1. tetragonal PdPtCu4Zn6 [I4/mmm, No. 139]: DFT-HSE06 calculated VBM–CBM gap 0.00 eV
2. trigonal PtAu2InBi [P3m1, No. 156]: DFT (LDA) density of states N(E) averaged over approximately E_F ± 0.2 eV 0.427 states/eV per atom
3. tetragonal iron difluoride [I4/mmm, No. 139]: DFT-PBEsol lattice parameter a 3.538 Å, unit cell dimension c 5.060 Å, volumetric mass density 4.920 g/cm^3, mean nearest-neighbour distance 2.175 Å; vs expt.: FeF2 (rutile, P42/mnm): density = 4.28 g/cm³
4. hexagonal Mn2Al [P-62m, No. 189]: DFT-PBEsol mean atomic volume 11.9 Å3/atom